Simulation summary

Crystal, Symmetry, Method, Remark, ΔE_mix vs. Pnma SrMgSn and Pnma SrMgGa [meV/atom]
Sr4Mg4GaSn3, "Pm, No. 6", LAK, doubtful: it includes the strain energy of another functional's geometry, 3.730